Computed values

1. Si-doped AlGaN (90% Al, [Si] = 10^17.6 cm⁻³) grown at 1300 °C with Δμ(N) = −1.1 eV: VASP (PBEsol, Makov-Payne) log₁₀(n/cm⁻³) 17.39, log10 of the concentration of fixed negative charges in cm⁻³ 16.7, donor supersaturation -0.894 eV
2. Si-doped AlGaN (30% Al, [Si] = 10^19.25 cm⁻³) grown at 1200 °C with Δμ(N) = −1 eV: HSE (32% exact exchange) defect energies with charge neutrality log₁₀(n/cm⁻³) 19.23, log10([V_cation]_total/cm⁻³), bound vacancies included 17.30, donor supersaturation 0.336 eV